Task: estimate the r2SCAN+D3(BJ) result for a Mo-on-Ga substitution in 2H beta-gallium selenide (1-in-16 replacement) (remark: doubtful).
Answer: net μ_spin per cell 1.001 Bohr magnetons and maximum local spin moment 0.932 Bohr magnetons

Q: What does PBEsol give for Sc substituting for Sn in ilmenite-type ZnSnO3 in R-3 (12.5% Sc)?
A: The net μ_spin per cell is 1 Bohr magnetons and the maximum local spin moment is 0.090 Bohr magnetons.

Task: estimate the HLE16 result for Si substituting for Al in BaAl2Ti2O8 in P-3 (1 in 4).
Answer: net μ_spin per cell 1.001 Bohr magnetons and maximum local spin moment 0.903 Bohr magnetons

Q: What does PBEsol give for a neutral Br vacancy defect in InSb₂O₄Br in P4/mmm (32-atom supercell) (remark: doubtful)?
A: The net μ_spin per cell is 0.089 Bohr magnetons and the maximum local spin moment is 0.002 Bohr magnetons.

Q: What does r²SCAN give for a Mg-on-Bi substitution in CaBi₂O₄ in C2/m (1-in-8 replacement)?
A: The net μ_spin per cell is 1 Bohr magnetons and the maximum local spin moment is 0.159 Bohr magnetons.

Task: estimate the mTASK result for Ga substituting for Zn in ZnTiF6 in R-3 (1 in 4).
Answer: net μ_spin per cell 1 Bohr magnetons and maximum local spin moment 0.324 Bohr magnetons

Task: estimate the HSE06+D3(BJ) result for a neutral vanadium vacancy defect (site 3 of 3) in vanadium ditelluride in P6̄m2 (36-atom supercell).
Answer: net μ_spin per cell 11.91 Bohr magnetons and maximum local spin moment 1.679 Bohr magnetons

Task: estimate the SOGGA11 result for a neutral Ca vacancy defect in Ca₂CrTaO₆ in C2/m (40-atom supercell) (remark: not the ground state).
Answer: net μ_spin per cell 10 Bohr magnetons and maximum local spin moment 2.320 Bohr magnetons

Q: What does PBEsol give for a neutral Cr vacancy defect in manganese thiochromite in P1̄ (28-atom supercell) (remark: doubtful: the moment doesn't fit the electron count, so bands are partly filled on this k-mesh)?
A: The net μ_spin per cell is 2.314 Bohr magnetons and the maximum local spin moment is 3.441 Bohr magnetons.

Task: estimate the DSH result for a Sb-on-Se substitution in Ba₄SeTe₃ in Cmmm (1-in-4 replacement).
Answer: net μ_spin per cell 1 Bohr magnetons and maximum local spin moment 0.485 Bohr magnetons

Task: estimate the r2SCAN+D3(BJ)-ATM result for Mg substituting for Cu in SrCuTaS4 in P21/m (1 in 4) (remark: doubtful: it relaxed to a cell whose proportions differ from the given one's by over 8%).
Answer: net μ_spin per cell 1 Bohr magnetons and maximum local spin moment 0.338 Bohr magnetons

Task: estimate the PBEsol result for Se substituting for I in Ba4N2HI in R-3m (1 in 4) (remark: doubtful: the moment doesn't fit the electron count, so bands are partly filled on this k-mesh).
Answer: net μ_spin per cell 0.716 Bohr magnetons and maximum local spin moment 0.147 Bohr magnetons

Task: estimate the PBEsol result for an As-on-Se substitution (site 2 of 3) in Cs₂P₂MnSe₆ in P2₁/c (4.17% As-doped).
Answer: net μ_spin per cell 19 Bohr magnetons and maximum local spin moment 4.335 Bohr magnetons

Task: estimate the r²SCAN result for B substituting for C (site 1 of 2) in Na2Ca2C3O9 in Amm2 (1 in 6).
Answer: net μ_spin per cell 1 Bohr magnetons and maximum local spin moment 0.317 Bohr magnetons

Q: What does N12 give for a neutral Sn vacancy defect (site 1 of 2) in Cd₃ZnSn₂O₈ in Pm (28-atom supercell)?
A: The net μ_spin per cell is 4 Bohr magnetons and the maximum local spin moment is 0.671 Bohr magnetons.

Task: estimate the HSE06 result for a neutral Mn antisite on the Pt site in Nb₂Mn₃Pt in R3̄m (24-atom supercell) (remark: doubtful).
Answer: net μ_spin per cell 33.56 Bohr magnetons

Task: estimate the r²SCAN result for a neutral Ag interstitial in RbAgO2 in Pmmm (32-atom cell).
Answer: net μ_spin per cell 1 Bohr magnetons and maximum local spin moment 0.091 Bohr magnetons

Q: What does AK13 give for an Au-on-Pd substitution in SrPdF₅ in C2/c (25% Au-doped) (remark: doubtful: the moment doesn't fit the electron count, so bands are partly filled on this k-mesh)?
A: The net μ_spin per cell is 0.678 Bohr magnetons and the maximum local spin moment is 0.452 Bohr magnetons.

Task: estimate the HSEsol result for a neutral Ti-on-V antisite in Hf2TiV2S10 in P-3m1 (45-atom cell).
Answer: net μ_spin per cell 5.001 Bohr magnetons and maximum local spin moment 1.189 Bohr magnetons

Task: estimate the PBEsol result for a neutral Al vacancy in AlNbO4 in F-43m (24-atom cell).
Answer: net μ_spin per cell 3 Bohr magnetons and maximum local spin moment 0.499 Bohr magnetons

Q: What does vdW-DF-cx give for a neutral Li vacancy in NaLiSiH6 in P312 (72-atom cell)?
A: The net μ_spin per cell is 1 Bohr magnetons and the maximum local spin moment is 0.038 Bohr magnetons.

Task: estimate the LDA result for a Mo-on-Pd substitution in beta-PdCu (1-in-16 replacement) (remark: doubtful).
Answer: net μ_spin per cell 0.001 Bohr magnetons and maximum local spin moment 0.001 Bohr magnetons

Q: What does MGGAC give for a neutral Y vacancy defect (next to 6 Se) in Y₂Tl₂SSe₃ in P3m1 (32-atom supercell) (remark: doubtful)?
A: The net μ_spin per cell is 0.142 Bohr magnetons and the maximum local spin moment is 0.018 Bohr magnetons.

Q: What does r²SCAN give for a neutral I vacancy defect in Ra₂AsI in R3̄m (28-atom supercell)?
A: The net μ_spin per cell is 1 Bohr magnetons and the maximum local spin moment is 0.016 Bohr magnetons.